First-principles data

| formula | case | functional | remark | dopant segregation energy referenced to the mid-film site, negative when segregation is favored [eV per Ta] |
|---|---|---|---|---|
| freestanding ZrO<sub>2</sub> membrane with (100) faces and 6 cation layers, derived from the polar oIII polymorph (Pca2_1) | polar axis c, 1×2 cell, bare, 1 Ta for Zr and 1 N for O per 51 Å² cell, dopants in the outermost cation layer | one-shot HSE06 on r²SCAN+rVV10 orbitals and geometries | the same calculation in r2SCAN+rVV10 missed its lab check; the doped film is only metastable with the dopants in the middle | -0.536 |
| isolated slab with 6 metal-atom layers built from bulk P21/c Hf<sub>0.5</sub>Zr<sub>0.5</sub>O<sub>2</sub> in the (001) orientation | Hf and Zr in alternate planes, 2×1 cell, bare, doped with 1 Ta for Hf and 1 N for O per 53 Å² cell, dopants in the outermost cation layer at the face with the lower vacuum level before doping | r²SCAN on r²SCAN+rVV10 geometries | the same calculation in r2SCAN+rVV10 missed its lab check | -0.645 |
| freestanding HfO<sub>2</sub> membrane with (100) faces and 6 cation layers, derived from the polar oIII polymorph (Pca2_1) | polarization along c, 1×2 supercell of 51 Å², unpassivated, 1 Ta on Hf sites and 1 N on O sites, dopants in the first subsurface cation layer | r²SCAN on r²SCAN+rVV10 geometries | the same calculation in r2SCAN+rVV10 missed its lab check; the doped film is only metastable; the doped film is only metastable with the dopants in the middle | -0.183 |